Computed values

Q: What does transition-state theory on optB88-vdW//r2SCAN+rVV10 give for hexanethiol adsorbed on amorphous SiO2 with 4.1 OH/nm² (supercell area of 1.45 nm²) (remark: not checked against measurements; one patch of a glass that a learned potential made; the slab has a lower form)?
A: The kB T² d ln k_des/dT for molecular desorption at 250 °C is 1.18 eV, the log10(k_des/s⁻¹) for molecular desorption at 150 °C is 3.9, the log10(k_des/s⁻¹) for molecular desorption at 250 °C is 6.6, the log10(k_des/s⁻¹) for molecular desorption at 350 °C is 8.4 and the log10(k_des/s⁻¹) for molecular desorption at 450 °C is 9.7.